Formula & Symmetry & Case & Method & Remark & Magnetic moment [μ_B/atom] \\
\hline
MnTiF6 & Fm-3m & -1.5% biaxial strain in the (111) plane & optB88-vdW & - & 0.62 \\
Cr3Zn3O8 & R-3m & spins parallel & DFT-PBEsol & - & 0.57 \\
FeNi4Zn2Sn & P4/mmm & on the lattice of FeIr4Zn2Sn & DFT-PBEsol & - & 0.47 \\
VRe2 & Fd-3m & - & SCAN+rVV10 & - & 0.51 \\
SmNiSi & I41md & - & PBEsol+SOC & - & 1.85 \\
Fe3Co4Ge2 & P-3m1 & - & DFT-HSE06 & - & 1.78 \\
RuF2Cl2 & Cmmm & on the lattice of RuF2Br2 & DFT-PBEsol & - & 0.40 \\
CaCu3O4 & Cmmm & -1% uniaxial strain along [010] & DFT-HSE06 & doubtful & 0.12 \\